[DD-r2SCANH] BiGaSeO6 (P312), on the lattice of BiGaTeO6: calculated band gap E_g = 3.42 eV
[HSE06 hybrid DFT] In₃Ga₄SbAs₆ (Cm): calculated smallest valence-to-conduction band gap at the same k-point = 0.302 eV
[RPA@r2SCAN] ScAg₂Zn intermetallic (Fm3̄m) (remark: doubtful: it includes the strain energy of another functional's geometry): formation energy from the elements = -0.20 eV/atom
[GW (G0W0 from HSE06)] Sc₂P₂Se₃Te₃ (Pm), at a pressure of 4 GPa (remark: doubtful): calculated smallest valence-to-conduction band gap at the same k-point = 0.449 eV
[HSE06 hybrid DFT] ordered Al₀.₅Ga₀.₅Te (P4/nmm), ε_biax = -1.5% in the (001) plane: volume = 24.2 Å³ per atom
[HSE06 hybrid DFT] barium uranium manganese sulfide (Ba₂UMnS₆) (Fm3̄m), uniaxial [110] strain of +1%: magnetization M = 0.50 μB per atom
[HSE06 hybrid DFT] francium potassium iodide (Fr₂KI₃) (P3̄m1), P3̄m1 site ordering, fraction of unlike pairs = 33%: volume = 56.7 Å³ per atom
[HSE06+D3(BJ)] sulphur trioxide (P2₁/c), ε_biax = +1% in the (001) plane: calculated band gap E_g = 7.46 eV
[PET-OMAD-S (machine-learned potential)] ordered InP₀.₂₅Sb₀.₇₅ (I4̄2m) (remark: without LO-TO splitting): highest phonon wavenumber at q = 0 (without LO–TO splitting) = 294 1/cm
[rMS-RPBEl] NiAg₅In₄ intermetallic (C2/m), ε_biax = +2.4% in the (001) plane: DOS near E_F (about ±0.2 eV) = 0.445 states/eV per atom
[HSE06+D3] C₄H₃N₃ (Pc), uniaxial [001] strain of +4.5%, laterally clamped (remark: doubtful): hole conductivity effective mass (directional harmonic mean) = 6.280 m₀
[PET-MAD-S 1.6 (machine-learned potential)] ordered Cd₀.₈Zn₀.₂S (I4̄m2), ε_biax = -0.8% in the (001) plane: E_strain = 0.516 meV per atom, average in-plane normal stress (+ tensile, − compressive) = -0.432 GPa
[HISS] MgNb2C (R3m): volume = 15.7 Å³ per atom
[r2SCAN+rVV10] Ta2Co7 (C2/m), on the lattice of Hf2Co7: calculated band gap E_g = 0.00 eV
[DFT (PBEsol)] KSeO₄ (P1̄): min. optical phonon freq. at Γ (imag. as negative) = 45.87 1/cm, ε_∞ (isotropic average) = 2.533, mean long-wavelength refractive index = 1.592
[DFT (PBEsol)] chromium tungsten nitride (CrWN₂) (R3m), FM configuration: volume = 9.2 Å³ per atom